DFT results

crystal	space group	case	functional	remark	result
Mg₂GaAl₂(001) surface	P2/m	13.8 Å slab	DFT-HSE06	-	electronic density of states near the Fermi level (within about 0.2 eV) 0.419 states/eV per atom
Hf₆AlAs₂(10-10) surface	P-62m	6.3 Å slab	DFT-HSE06	-	electronic density of states near the Fermi level (within about 0.2 eV) 0.590 states/eV per atom
CoCr₂Te₄	-	(001)-oriented film, thickness ≈ 12 Å, indices referred to the ordered cell	DFT-PBEsol	-	electronic density of states near the Fermi level (within about 0.2 eV) 0.659 states/eV per atom; spin polarization near the Fermi level 37.53 %; largest on-site spin moment 3.233 μB
ordered Ta₀.₅Nb₀.₅W₀.₅Mo₀.₅	P4mm	-	vdW-DF-C09	-	electronic density of states near the Fermi level (within about 0.2 eV) 0.624 states/eV per atom; mean carrier speed at the Fermi energy 7.106 10⁵ m/s
Ca₂Pd₃	P4/mbm	-	DFT-HSE06	doubtful	electronic density of states near the Fermi level (within about 0.2 eV) 0.260 states/eV per atom
Zr₂Pt₂Ga(010) surface	C2/c	11.2 Å slab	HSE12	-	electronic density of states near the Fermi level (within about 0.2 eV) 0.480 states/eV per atom
YZrGe	-	(100)-oriented film, thickness t ≈ 8 Å (ordered-cell indices), La substitution at the outermost Y sites	DFT-r2SCAN	-	electronic density of states near the Fermi level (within about 0.2 eV) 0.937 states/eV per atom
SrCaAuZn	Amm2	-	DFT-PBEsol	-	electronic density of states near the Fermi level (within about 0.2 eV) 0.653 states/eV per atom; mean carrier speed at the Fermi energy 4.165 10⁵ m/s
Mg₂Y₃In	P-3m1	-	DFT-r2SCAN	-	electronic density of states near the Fermi level (within about 0.2 eV) 0.800 states/eV per atom
V	Im-3m	(111) surface, 7.7 Å film	HSE12	-	electronic density of states near the Fermi level (within about 0.2 eV) 0.530 states/eV per atom
ZrPd₂Al₅	-	(100)-oriented film, thickness t ≈ 10 Å (ordered-cell indices), Cd substitution at the outermost Al sites	DFT-r2SCAN	-	electronic density of states near the Fermi level (within about 0.2 eV) 0.480 states/eV per atom
TiMoCu	P4/nmm	-	OFR2	-	electronic density of states near the Fermi level (within about 0.2 eV) 0.512 states/eV per atom
ScIrAl2	-	(001) film, about 14 Å thick (on the ordered crystal's own axes), with Tl for the outermost Al	HLE17	-	electronic density of states near the Fermi level (within about 0.2 eV) 0.694 states/eV per atom
IrSnSe₄	C2/m	two-dimensional (2D) nanosheet, 1 layer thick	optB86b-vdW	-	electronic density of states near the Fermi level (within about 0.2 eV) 0.835 states/eV per atom
PdNiSn2	P-3m1	(11-20) surface, 8.0 Å film	DFT-HSE06	-	electronic density of states near the Fermi level (within about 0.2 eV) 0.487 states/eV per atom
Ti6Ru5Ir	Immm	(001) surface, 12.9 Å film	DFT-PBEsol	-	electronic density of states near the Fermi level (within about 0.2 eV) 0.641 states/eV per atom
SrLa₅In₆(001) surface	Immm	8.3 Å slab	DFT-r2SCAN	-	electronic density of states near the Fermi level (within about 0.2 eV) 1.223 states/eV per atom
CaIrNiP₂(100) surface	I-4m2	7.9 Å slab	DFT (LDA)	-	electronic density of states near the Fermi level (within about 0.2 eV) 0.443 states/eV per atom
ZrAu₃	Pmmn	-	DFT-PBEsol	-	electronic density of states near the Fermi level (within about 0.2 eV) 0.475 states/eV per atom
TaMoFe4	-	(10-10) film, about 8 Å thick, with Mn for the outermost Fe	DFT-r2SCAN	doubtful	electronic density of states near the Fermi level (within about 0.2 eV) 1.016 states/eV per atom; spin polarization near the Fermi level -9.50 %; largest on-site spin moment 3.690 μB
IrCuAl₂	Cmme	-	DFT (LDA)	-	electronic density of states near the Fermi level (within about 0.2 eV) 0.084 states/eV per atom
VS	P-6m2	-	DFT-r2SCAN	-	electronic density of states near the Fermi level (within about 0.2 eV) 0.734 states/eV per atom; mean carrier speed at the Fermi energy 3.540 10⁵ m/s
Pu₂Pt(001) surface	Pnma	4.6 Å slab	DFT-PBEsol	-	electronic density of states near the Fermi level (within about 0.2 eV) 6.265 states/eV per atom; spin polarization near the Fermi level 90.92 %; largest on-site spin moment 5.007 μB
Zr₂AuAg(110) surface	P4/mmm	6.5 Å slab	DFT-HSE06	-	electronic density of states near the Fermi level (within about 0.2 eV) 0.763 states/eV per atom
Pd₃AuIn	Cmcm	-	DFT-PBEsol	-	electronic density of states near the Fermi level (within about 0.2 eV) 0.459 states/eV per atom; isotropic shear modulus μ (Hill approximation) 41.09 GPa; Hill-averaged Young's modulus 113.5 GPa; polycrystalline Poisson's ratio ν (Hill average) 0.381; aggregate compressional wave velocity V_P 4.085 km/s; polycrystalline shear wave velocity 1.790 km/s
NbPt₂(110) surface	I4/mmm	9.6 Å slab	HISS	-	electronic density of states near the Fermi level (within about 0.2 eV) 0.416 states/eV per atom
Co2NiB	I-4	(100) surface, 8.4 Å film	DFT-HSE06	-	electronic density of states near the Fermi level (within about 0.2 eV) 0.180 states/eV per atom; spin polarization near the Fermi level 26.90 %; largest on-site spin moment 2.094 μB
Pd8SnAs2	P-1	(100) surface, 4.5 Å film	DFT-PBEsol	-	electronic density of states near the Fermi level (within about 0.2 eV) 0.405 states/eV per atom
TaMnPt₂	I4/mmm	-	DFT-HSE06	-	electronic density of states near the Fermi level (within about 0.2 eV) 0.378 states/eV per atom; spin polarization near the Fermi level -39.35 %; largest on-site spin moment 3.924 μB
Ti₄Co	I4/m	-	DFT-HSE06	-	electronic density of states near the Fermi level (within about 0.2 eV) 0.808 states/eV per atom
Sc₃FeGa₃Sn₂(10-10) surface	P-62m	18.0 Å slab	DFT (LDA)	-	electronic density of states near the Fermi level (within about 0.2 eV) 0.475 states/eV per atom
Y₄InSe₃(100) surface	I4/mmm	8.7 Å slab	DFT-r2SCAN	doubtful	electronic density of states near the Fermi level (within about 0.2 eV) 0.328 states/eV per atom